compound	symmetry	functional	total magnetic moment per atom [μ_B/atom]
Li2EuCd	No. 225	r2SCAN	0.0
K2MnPdI6	No. 14	r²SCAN+rVV10	0.0
Hg2ScAlF6	No. 225	r2SCAN	0.0
AcCuNb2O7	No. 123	r2SCAN	0.0
RbV2HTe2	No. 123	r²SCAN+rVV10	0.0
wulfenite (PbMoO4)	No. 88	r2SCAN	0.0
LuAgO2	No. 194	r²SCANh	0.0
BaLaAgFeO5	No. 47	r²SCAN+U	0.0
Fe2Mo3O12	No. 6	r²SCAN+U	0.0
Mn4PdAg	P4/mmm	r2SCAN	0.0
Ca2PtAu	No. 225	r2SCAN	0.0
Al3PSe3	Cm	r2SCAN	0.0
BiBO3	No. 33	r²SCAN+rVV10	0.0
Ac2MnPdO6	No. 225	HSE06	0.1
GdCu2In	No. 225	r2SCAN	0.0
Au2IBr	R3	rev-vdW-DF2	0.0
Rb2CoS3	No. 12	r2SCAN	0.0
antifluorite Rb2Te	Fm-3m	r2SCAN	0.0
AlSiP3	No. 62	r2SCAN	0.0
CsMn2SnO6	No. 6	PBE	0.0
WI3	No. 193	r²SCAN+U	0.0
BiSeI	R3m	HSE06+D3	0.0
FeCN2	No. 194	PBE	0.0
Cu7O8	Immm	r2SCAN	0.1
Ca5Ir9Si4	R-3m	r2SCAN	0.0
GeAs2O5	No. 82	PBE	0.0
Sr2Co2O5	No. 127	r²SCAN+U	0.0
NaSr2Pd3Zn2	No. 63	r2SCAN	0.0
RaSrSnO4	C2/m	r2SCAN	0.0
ScMn6Ga2Ge4	No. 191	PBE	0.8
Ni3Pb2S2	No. 199	PBE	0.0
RbLi2F3	Cmc21	r2SCAN	0.0